C14 Mg2Y (P63/mmc) was studied in r2SCAN meta-GGA, where its DOS within ~0.4 eV of E_F equals 0.941 states/eV per atom.
Within PBEsol+D3(BJ), a two-dimensional crystal of rhombohedral ordered GaSe0.5S0.5 (#160) (1L nanosheet) (remark: doubtful) is found to have an ionization potential (IP) of 5.96 eV.
Within r2SCAN meta-GGA, neutral antimony on the aluminum site (next to 2 P and 2 Sb) in orthorhombic ordered AlP0.75Sb0.25 (#38) (supercell of 32 atoms) is found to have a mean outward displacement of first-shell atoms from the defect site of 0.236 angstrom and a maximum host-atom displacement Δr_max of 0.355 angstrom.
A slab model of the (100) surface of CuNi (~8 Å thick ({111} of the parent cubic lattice), outermost Cu replaced by Fe) was studied in DFT (PBEsol), where its DOS spin polarization near E_F equals -67.14 %.
tetragonal As2CdHfO8 (#119) was studied in MACE-MPA-0 (machine-learned potential), where its bulk modulus B_0 equals 135 GPa.
anticotunnite Na2S was studied in DFT (PBEsol), where its unit-cell parameter a equals 7.060 angstrom, its unit-cell parameter b equals 4.270 angstrom and its unit-cell parameter c equals 8.325 angstrom.
Within DFT (PBEsol), a neutral lithium-site vacancy in rhombohedral Li2O6OsPt (#148) (supercell of 40 atoms) is found to have a DOS within ~0.4 eV of E_F of 0.398 states/eV per atom.
Within rev-vdW-DF2, rhombohedral CaN2ScTl(11-20) surface (#160) (6.8 Å thin film) (remark: doubtful: it includes the strain energy of another functional's geometry) is found to have a surface energy of 1.42 J/m2.